DFT results

ωB97M-V//r²SCAN+rVV10 predicts that the etch step (*O)2SiF(OH) + HF(g) + HF(g) → (*O)SiF2(OH) + *OH + HF(g) (HF breaking the Si-O back bond, with a second HF as the proton's relay) on a-SiO2 surface, OH coverage 4.1 nm⁻² (at a site where one Si atom starts bonded to F at 1.59, O at 1.59, O at 1.61, O at 1.63 Å, 1.45 nm² cell) (remark: r2SCAN+rVV10 missed its lab check on barriers; one patch of a glass that a learned potential made; one site of one small amorphous model; the reference surface relaxed to a lower form; the surface is metastable, as it has a lower form) has an energy barrier from the adsorbed state of 0.97 eV, a TS energy relative to separated reactants of -0.14 eV and an ETS − E_products(ads) of 0.82 eV.
rev-vdW-DF2//r²SCAN+rVV10 predicts that the reaction H* + H* → H2(g) (recombinative desorption) at two top atoms that surface each other across a trough (Si-H and Si-H) on H/Si(110) (1.25 nm² cell) (remark: r2SCAN+rVV10 missed its lab check on barriers) has a reaction barrier of 2.30 eV and a barrier for the back reaction of the adsorbed products of 0.10 eV.